| Compound | Method | Shear modulus G [GPa] | Tensile modulus [GPa] | Poisson's ratio ν | Mass per unit volume [g/cc] | Bulk modulus (K) [GPa] | Elastic anisotropy index Aᵁ |
|---|---|---|---|---|---|---|---|
| 1:2 ordered perovskite Sr3NiTa2O9 | r2SCAN+U | 89.5 | 227 | 0.27 | 7.17 | 164 | 0.00 |